Simulation summary

At the HSE06 level, the (110) facet of CaYAuSn (F-43m) (7.8 Å film) shows a calculated band-gap energy of 0.00 eV.
At the HISS level, the (001) facet of Ni8Al (I4/mmm) (3.5 Å film) shows a calculated band-gap energy of 0.00 eV.
According to HSE06, the (10-10) facet of Hf6ZnSn2 (P-62m) (19.8 Å film) has a calculated band-gap energy of 0.00 eV.
At the HSEsol level, the (010) facet of Li2TiO3 (lithium metatitanate) (C2/c) (4.3 Å film) shows a calculated band-gap energy of 3.81 eV.